First-principles data

formula; symmetry; case; method; density of states within about 0.4 eV of the Fermi energy [states/eV per atom]
tetragonal RuPt₂; I4/mmm; neutral Ru antisite on the Pt site, supercell of 27 atoms; r2SCAN+SOC; 1.190
orthorhombic HfTa₅Mn₆; Cmmm; -; optPBE-vdW; 0.536
cubic MoAl₁₂; Im3̄; -; hybrid DFT (HSE06); 0.249
orthorhombic Ni₃CuAl₂; Cmmm; -; HISS; 0.276